We ran vdW-DF-cx on ordered Ge0.5Sn0.5O [P4mm] and found that its modulus of rigidity (Hill average) is 22.57 GPa, its Young's modulus (Voigt–Reuss–Hill average) is 57.61 GPa, its C11 is 99.17 GPa, its C12 is 94.78 GPa and its C13 is 12.89 GPa.
We ran DFT-PBEsol on MoW2Si6 [C222] (under biaxial strain of +1.2% in the (100) plane) and found that its longest Si–X distance (X = first-shell neighbor) is 2.705 angstrom and its strain perpendicular to the (100) plane is -0.580 %.
We ran r2SCAN+rVV10 on SnAl2Fe6Si3 [P3m1] and found that its electronic DOS in a window of about ±0.4 eV centered on the Fermi energy is 0.480 states/eV per atom, its spin polarization near EF is -20.94 % and its largest single-site spin moment (m_max) is 1.861 μB.
When MnVB3 [Cmcm] is calculated with DFT-PBE, the total magnetic moment per atom is 0.0 μ_B/atom.
We ran HSE06@PBE on defect chalcopyrite zinc thiogallate (under biaxial strain of -1% in the (001) plane) and found that its calculated smallest direct gap is 3.494 eV.
We ran DFT-PBEsol on CuNiRh [P3m1] (in the CoNiCu lattice) and found that its mean NN distance is 2.429 angstrom and its average distance from the Rh site to its 12 nearest neighbors is 2.497 angstrom.
When Hf3SiO8 [P2/m] is calculated with HSE06@PBE, the calculated band-gap energy is 4.9 eV.
We ran PET-MAD-S 1.6 (machine-learned potential) on ScAlO3 [R3m] (-1% uniaxial strain along [11-20]) and found that its energy relative to the unstrained structure is 0.759 meV/atom and its axial stress under uniaxial loading (tensile positive) is -2.347 GPa.
When SnTiPbSrSe6 [F-43m] is calculated with DFT-PBE, the formation energy from the elements is -0.6 eV/atom.
When ordered MnS0.5Se0.5 [R-3m] is calculated with DFT-PBE, the largest single-site spin moment (m_max) is 4.116 μB.
When NiRb2Te2 [Immm] is calculated with DFT-PBEsol, the calculated smallest direct gap is 0.582 eV.
When Li2VNbO6 [R-3] is calculated with DFT-PBE, the effective mass of electrons is 0.58 m_0.